DFT results

bare Ru(0001), reaction Ru(EtCp)2 → C14H17Ru* + H* (by C-H scission; Ru(EtCp)2 = bis(ethylcyclopentadienyl)ruthenium) at a full inhibitor layer of butylamine (bound by BuNH2 → C4H10N* + ½ H2; 2.5 per nm²), less one molecule per cell,, 1.57 nm² cell; rev-vdW-DF2//r²SCAN+rVV10 (remark: not checked against measurements; a higher saddle may lie on the way; an unconfirmed saddle; the inhibitors move aside, over an unknown barrier); energy of the transition state with respect to the separated reactants: -1.01 eV; transition-state energy relative to the adsorbed state: 0.14 eV; TS energy on the inhibited surface relative to that on the uninhibited surface, each at its best site: 0.82 eV
amorphous SiO$_{2}$ with 4.1×10¹⁴ OH/cm², reaction O-[C3H9Si]* + MoO2Cl2 → O-MoOCl2(O[C3H9Si])* at a full inhibitor layer of (diethylamino)trimethylsilane (bound by SiMe3(NEt2) + H* → SiC3H9* + C4H11N; 2.8 per nm²), A = 1.45 nm² per cell; r²SCAN+rVV10 (remark: not checked against measurements; one patch of a glass that a learned potential made; the slab has a lower form); energy of the transition state with respect to the separated reactants: 0.82 eV; transition-state energy relative to the adsorbed state: 1.29 eV; reaction energy to the adsorbed products, relative to the separated reactants: -0.33 eV